Computed values

At the r2SCAN+rVV10 level, an inhibitor layer of 1,2,4-triazole (bound by triazole → C2H3N3*) on bare (0001) face of ruthenium (1.57 nm² cell) (remark: this method missed its lab check on layers' densities and losses) shows a reaction energy per added molecule (from 3.8 to 4.4 per nm²) of -1.76 eV. According to rev-vdW-DF2, an ordered monolayer of the carboxylic acid C7H6O2 (R-COOH → RCOO* + ½ H2, R = phenyl) on Cu(111) (clean surface) (remark: not checked against measurements; a small difference, which magnifies errors) has a reaction energy per added molecule (on going from 3.64 to 4.55 per nm², negative if favourable) of -1.5 eV and a reaction energy per added molecule (on going from 4.55 to 5.21 per nm², negative if favourable) of 0.2 eV. At the optB88-vdW//r2SCAN+rVV10 level, an inhibitor layer of ethanethiol (bound by EtSH + OH* → C2H5S* + H2O) on a-Al2O3 slab with 7.2 surface OH per nm² (1.11 nm² cell) (remark: r2SCAN+rVV10 missed its lab check on layers' densities and losses; one patch of a glass that a learned potential made; the slab has a lower form) shows a reaction energy per added molecule (from 0 to 0.9 per nm²) of 0.15 eV, a reaction energy per added molecule (from 0.9 to 1.8 per nm²) of 0.10 eV, a reaction energy per added molecule (from 1.8 to 2.7 per nm²) of 0.02 eV and a reaction energy per added molecule (from 2.7 to 3.6 per nm²) of 0.01 eV. At the r2SCAN+rVV10 level, an inhibitor layer of butyltrihydroxysilane (bound by Si(nBu)(OH)3 + OH* → SiC4H11O3* + H2O) on amorphous HfO2 with 6.7 OH per nm² (1.19 nm² cell) (remark: this method missed its lab check on layers' densities and losses; one patch of a glass that a learned potential made; sensitive to the site; some protons have moved) shows a reaction energy per added molecule (from 0 to 0.8 per nm²) of -1.54 eV, a reaction energy per added molecule (from 0.8 to 1.7 per nm²) of -1.25 eV, a reaction energy per added molecule (from 1.7 to 2.5 per nm²) of -0.99 eV, a reaction energy per added molecule (from 2.5 to 3.3 per nm²) of -1.01 eV, a reaction energy per added molecule (from 3.3 to 4.2 per nm²) of -0.50 eV and a reaction energy per added molecule (from 4.2 to 5 per nm²) of -0.05 eV. At the ωB97M-V//r2SCAN+rVV10 level, an inhibitor layer of butanoic acid (bound by nPrCOOH + NH2* → C4H7O2* + NH3) on amorphous Si3N4 with 4.3×10¹⁴ cm⁻² NH2 and 4.3×10¹⁴ cm⁻² NH (1.16 nm² cell) (remark: r2SCAN+rVV10 missed its lab check on layers' densities and losses; one patch of a glass that a learned potential made; the slab has a lower form) shows a reaction energy per added molecule (from 0 to 0.9 per nm²) of -0.96 eV, a reaction energy per added molecule (from 0.9 to 1.7 per nm²) of -0.76 eV, a reaction energy per added molecule (from 1.7 to 2.6 per nm²) of -0.74 eV, a reaction energy per added molecule (from 2.6 to 3.4 per nm²) of -0.56 eV and a reaction energy per added molecule (from 3.4 to 4.3 per nm²) of -0.68 eV. At the optB88-vdW on rev-vdW-DF2 geometries level, an ordered monolayer of the phosphonic acid C6H7O3P (R-PO(OH)2 → RPO3* + H2, R = phenyl) on Co(0001) (clean surface) (remark: not checked against measurements; a small difference, which magnifies errors) shows a reaction energy per added molecule (on going from 3.17 to 3.81 per nm², negative if favourable) of -2.4 eV and a reaction energy per added molecule (on going from 3.81 to 4.76 per nm², negative if favourable) of -3.4 eV. According to BEEF-vdW on rev-vdW-DF2 geometries, an ordered monolayer of the carboxylic acid C19H38O2 (R-COOH → RCOO* + H*, R = octadecyl, H* on a surface anion) on pristine (111) face of Cu2O (remark: not checked against measurements; a non-stoichiometric surface may be more stable; a small difference, which magnifies errors; at one density or more, not every molecule is bonded to the surface; at one density or more, protons moved, so the layer isn't quite the equation's product; at one density or more, includes a rearrangement of the surface) has a reaction energy per added molecule (on going from 3.23 to 4.84 per nm², negative if favourable) of -1.0 eV. At the BEEF-vdW on rev-vdW-DF2 geometries level, an ordered monolayer of the phosphonic acid C6H7O3P (R-PO(OH)2 → RPO3* + H2, R = phenyl) on bare W(110) (remark: not checked against measurements; a small difference, which magnifies errors) shows a reaction energy per added molecule (on going from 3.54 to 4.04 per nm², negative if favourable) of -4.0 eV and a reaction energy per added molecule (on going from 4.04 to 4.72 per nm², negative if favourable) of -2.3 eV.